crystal, case, theory, remark, log10 of the rate in s⁻¹ per unoccupied site for gas-phase reactant at 1 Torr crossing the barrier at 400 °C, log10 of the rate in s⁻¹ per unoccupied site for gas-phase reactant at 1 Torr crossing the barrier at 600 °C, log10 of the rate in s⁻¹ per unoccupied site for gas-phase reactant at 1 Torr crossing the barrier at 800 °C, log10 of the rate in s⁻¹ per unoccupied site for gas-phase reactant at 1 Torr crossing the barrier at 1000 °C, "log10 of the surface reaction rate constant in s⁻¹, starting from the adsorbed state, at 400 °C", "log10 of the surface reaction rate constant in s⁻¹, starting from the adsorbed state, at 600 °C"
H-covered Si(001)-2×1 with rebonded SB steps, "reaction Si2H6(g) + H* → SiH3* + SiH4(g) (exchange with a surface group; the molecule's Si atom gives one of its own H atoms to the leaving group, and takes the surface's) at a surface Si atom that is rebonded to a step, 4.73 nm² cell", transition-state theory on r2SCAN+rVV10, not checked against measurements, -8.7, -6.0, -4.3, -3.1, -0.7, 2.4